Computed values

Calculations on Ag1 S6 Ta3 in P321 with r2SCAN+rVV10 yield a net magnetic moment of 0.00 μB/atom.
Calculations on In1 O4 Rb2 Sc1 in P-3m1 with HSE06 yield a net magnetic moment of 0.00 μB/atom.
Calculations on Lu2Si4CN6 in P21/c with r2SCAN yield a net magnetic moment of 0.00 μB/atom.
Calculations on In1 Rh2 Sb1 Sn2 in Fmm2 with r2SCAN yield a net magnetic moment of 0.00 μB/atom.
Calculations on Ta8Nb4N11 in R-3m with r2SCAN yield a net magnetic moment of 0.00 μB/atom.
With r2SCAN, we obtain for Al8 C3 N4 in R-3m a net magnetic moment of 0.00 μB/atom.
With r2SCAN+rVV10, we obtain for F18 Hg2 Pd1 Sb2 in P-3 a net magnetic moment of 0.00 μB/atom.
With r2SCAN+rVV10, we obtain for S2 Tb1 Tl1 in R-3m (remark: 4f moments left out) a net magnetic moment of 0.00 μB/atom.
With r2SCAN, we obtain for La3MgGa3Ge2O14 in P321 a net magnetic moment of 0.00 μB/atom.
With r2SCAN, we obtain for Ba3 Ir6 O19 Rb1 in P-3m1 a net magnetic moment of 0.03 μB/atom.
With PBEsol, we obtain for Ge3 Ni12 W1 in Im-3m a net magnetic moment of 0.00 μB/atom.
Calculations on TmLuCl6 in C2 with r2SCAN (remark: 4f moments left out) yield a net magnetic moment of 0.00 μB/atom.
With r2SCAN, we obtain for Ca1 Ge3 Pd1 in Pm-3n a net magnetic moment of 0.00 μB/atom.
Calculations on Ra2Ba2O(O2)3 in P4/nmm with HSE06 yield a net magnetic moment of 0.00 μB/atom.
With r2SCAN+rVV10, we obtain for CuCrP2S6 in P21/c (remark: the magnetic order is undecided) a net magnetic moment of 0.00 μB/atom.
Calculations on Bi2 F24 O8 Sn1 Zn13 in P2/m with r2SCAN+rVV10 yield a net magnetic moment of 0.00 μB/atom.
Calculations on Tl31Bi(P2O7)8 in Cm with r2SCAN yield a net magnetic moment of 0.00 μB/atom.
Calculations on Ag15 Al16 In1 S24 Te8 in P1 with HSEsol yield a net magnetic moment of 0.00 μB/atom.
Calculations on Co2 Cs4 N7 W2 in P-1 with r2SCAN (remark: the magnetic order is undecided) yield a net magnetic moment of 0.00 μB/atom.
With SCAN, we obtain for ordered Ba0.5Sr0.25Ca0.25F2 in I4/mmm a net magnetic moment of 0.00 μB/atom.
Calculations on Lu4Si6P3N17 in Cm with r2SCAN yield a net magnetic moment of 0.00 μB/atom.
Calculations on Li1 S2 Sb1 in Pnma with HSE06 yield a net magnetic moment of 0.00 μB/atom.
Calculations on Mo1 N3 Nb1 Ti1 in R3c with r2SCAN yield a net magnetic moment of 0.00 μB/atom.
With r2SCAN, we obtain for Os2B in P63/mmc a net magnetic moment of 0.00 μB/atom.